Q: What does r2SCAN shifted to the HSE06 gap give for MoScO4Br (C2/m, no. 12)?
A: The refractive index at 589 nm (along b) is 1.98, the refractive index at 589 nm (at 12° from a) is 1.99 and the refractive index at 589 nm (at 41° from c) is 2.02.

Task: estimate the r2SCAN+rVV10 shifted to the HSE06 gap result for AsI3F6 (P-1, no. 2).
Answer: refractive index at 589 nm (at 49° from a) 1.68, refractive index at 589 nm (at 42° from b) 1.88 and refractive index at 589 nm (at 32° from c) 2.48

Task: estimate the r2SCAN+rVV10 shifted to the HSE06 gap result for RhRb2Se2 (Immm, no. 71).
Answer: refractive index at 589 nm (along a) 0.22, refractive index at 589 nm (along b) 2.55 and refractive index at 589 nm (along c) 2.03

Task: estimate the r2SCAN shifted to the HSE06 gap + spin-orbit coupling result for tristrontium uranate (Sr3UO6) (P21/c, no. 14).
Answer: refractive index at 589 nm (at 19° from c) 1.91, refractive index at 589 nm (along b) 1.93 and refractive index at 589 nm (at 15° from a) 1.94

Q: What does r2SCAN+rVV10 shifted to the HSE06 gap give for silicon diselenide (SiSe2) (Cmc21, no. 36)?
A: The refractive index at 589 nm (along a) is 2.64, the refractive index at 589 nm (along b) is 2.62 and the refractive index at 589 nm (along c) is 2.66.

Task: estimate the r2SCAN shifted to the HSE06 gap result for Rb3SrP2O8 (C2/m, no. 12).
Answer: refractive index at 589 nm (at 38° from a) 0.00, refractive index at 589 nm (along b) 1.58 and refractive index at 589 nm (at 32° from c) 1.63

Task: estimate the r2SCAN shifted to the HSE06 gap result for CaBiO5P (P-1, no. 2).
Answer: refractive index at 589 nm (at 23° from c) 1.88, refractive index at 589 nm (at 24° from a) 1.92 and refractive index at 589 nm (at 22° from b) 1.94

Q: What does r2SCAN shifted to the HSE06 gap give for ZnLu2O4 (C2/m, no. 12)?
A: The refractive index at 589 nm (nearly perpendicular to the bc plane) is 1.95, the refractive index at 589 nm (along b) is 1.96 and the refractive index at 589 nm (at 8° from c) is 1.99.

Q: What does r2SCAN+U+rVV10 shifted to the HSE06 gap give for MnDyCsBr6 (P312, no. 149)?
A: The refractive index at 589 nm (across c) is 1.78 and the refractive index at 589 nm (along c) is 1.77.

Q: What does r2SCAN shifted to the HSE06 gap give for MgReF6 (R-3)?
A: The refractive index at 589 nm (across c) is 1.52 and the refractive index at 589 nm (along c) is 1.53.

Task: estimate the r2SCAN+U shifted to the HSE06 gap result for TcMnO4F (C2/m, no. 12).
Answer: refractive index at 589 nm (at 27° from c) 2.16, refractive index at 589 nm (along b) 2.28 and refractive index at 589 nm (at 54° from a) 2.33

Q: What does r2SCAN+rVV10 shifted to the HSE06 gap give for In5CuTe8 (C2, no. 5)?
A: The refractive index at 589 nm (along b) is 3.81, the refractive index at 589 nm (at 26° from a) is 3.85 and the refractive index at 589 nm (at 26° from c) is 3.89.

Task: estimate the r2SCAN+U+rVV10 shifted to the HSE06 gap result for C4H6CoO6 (P21/c, no. 14).
Answer: refractive index at 589 nm (at 4° from a) 1.64, refractive index at 589 nm (along b) 1.64 and refractive index at 589 nm (nearly perpendicular to the ab plane) 1.69

Task: estimate the r2SCAN shifted to the HSE06 gap result for Y3BO3S3 (P-1, no. 2).
Answer: refractive index at 589 nm (at 12° from c) 2.35, refractive index at 589 nm (at 16° from a) 2.39 and refractive index at 589 nm (at 12° from b) 2.42

Q: What does r2SCAN+U shifted to the HSE06 gap give for FeSrF4 (C2/c, no. 15)?
A: The refractive index at 589 nm (nearly perpendicular to the ab plane) is 1.50, the refractive index at 589 nm (along b) is 1.50 and the refractive index at 589 nm (at 9° from a) is 1.52.

Task: estimate the r2SCAN+U shifted to the HSE06 gap result for RbUBr4 (C2/c).
Answer: refractive index at 589 nm (along c) 1.05, refractive index at 589 nm (perpendicular to the bc plane) 1.91 and refractive index at 589 nm (along b) 1.94

Q: What does r2SCAN+rVV10 shifted to the HSE06 gap give for EuCa2I6 (C2/m, no. 12)?
A: The refractive index at 589 nm (at 39° from c) is 1.87, the refractive index at 589 nm (at 49° from a) is 1.90 and the refractive index at 589 nm (along b) is 1.91.

Task: estimate the r2SCAN+rVV10 shifted to the HSE06 gap result for PaLa3K3S8 (R-3m, no. 166).
Answer: refractive index at 589 nm (across c) 2.21 and refractive index at 589 nm (along c) 2.00

Q: What does r2SCAN shifted to the HSE06 gap + spin-orbit coupling give for Cs5BiMo4O16 (C2/c)?
A: The refractive index at 589 nm (along b) is 1.92, the refractive index at 589 nm (at 6° from a) is 1.93 and the refractive index at 589 nm (nearly perpendicular to the ab plane) is 1.94.

Q: What does r2SCAN shifted to the HSE06 gap give for Pd2LaF11 (I4/mcm, no. 140)?
A: The refractive index at 589 nm (across c) is 1.83 and the refractive index at 589 nm (along c) is 1.75.

Task: estimate the r2SCAN+rVV10 shifted to the HSE06 gap result for NbBaTl2Br8 (P2/m, no. 10).
Answer: refractive index at 589 nm (at 28° from a) 2.07, refractive index at 589 nm (along b) 2.19 and refractive index at 589 nm (at 50° from c) 2.51

Q: What does r2SCAN+rVV10 shifted to the HSE06 gap give for CH6N6O (P21/c, no. 14)?
A: The refractive index at 589 nm (nearly perpendicular to the ab plane) is 1.52, the refractive index at 589 nm (along b) is 1.80 and the refractive index at 589 nm (at 3° from a) is 1.82.

Task: estimate the r2SCAN shifted to the HSE06 gap result for Be2MgSrH8 (P-3, no. 147).
Answer: refractive index at 589 nm (across c) 1.82 and refractive index at 589 nm (along c) 1.83

Task: estimate the r2SCAN shifted to the HSE06 gap result for Bi2SrBa3O9 (P-3m1, no. 164).
Answer: refractive index at 589 nm (across c) 2.35 and refractive index at 589 nm (along c) 2.45

Q: What does r2SCAN shifted to the HSE06 gap give for AuRbO2 (Cmcm, no. 63)?
A: The refractive index at 589 nm (along a) is 1.62, the refractive index at 589 nm (along b) is 1.95 and the refractive index at 589 nm (along c) is 2.12.

Q: What does r2SCAN+rVV10 shifted to the HSE06 gap give for arsenic trioxide (As2O3) (P21, no. 4)?
A: The refractive index at 589 nm (at 24° from c) is 1.90, the refractive index at 589 nm (along b) is 1.99 and the refractive index at 589 nm (at 12° from a) is 2.04.
In experiments on As2O3 (arsenolite, Fd-3m), the refractive index is 1.76 (at 589 nm).

Q: What does r2SCAN+rVV10 shifted to the HSE06 gap give for AgLuP2S6 (P-31c, no. 163)?
A: The refractive index at 589 nm (across c) is 2.64 and the refractive index at 589 nm (along c) is 2.36.

Task: estimate the r2SCAN shifted to the HSE06 gap result for RbSc(SeO4)2 (P-3).
Answer: refractive index at 589 nm (across c) 1.67 and refractive index at 589 nm (along c) 1.68

Q: What does r2SCAN shifted to the HSE06 gap give for Ga2Cu2SeS3 (C2, no. 5)?
A: The refractive index at 589 nm (nearly perpendicular to the bc plane) is 2.93, the refractive index at 589 nm (at 7° from c) is 2.97 and the refractive index at 589 nm (along b) is 3.00.

Q: What does r2SCAN+rVV10 shifted to the HSE06 gap give for Bi2SeSI2 (Pm)?
A: The refractive index at 589 nm (at 15° from a) is 3.11, the refractive index at 589 nm (at 12° from c) is 3.41 and the refractive index at 589 nm (along b) is 3.51.

Q: What does r2SCAN shifted to the HSE06 gap give for ScCm(BO3)2 (R-3)?
A: The refractive index at 589 nm (across c) is 1.87 and the refractive index at 589 nm (along c) is 1.81.

Q: What does r2SCAN+rVV10 shifted to the HSE06 gap give for ordered Rb1.5Na0.5S (Ibam, no. 72)?
A: The refractive index at 589 nm (along a) is 1.93, the refractive index at 589 nm (along b) is 1.92 and the refractive index at 589 nm (along c) is 1.89.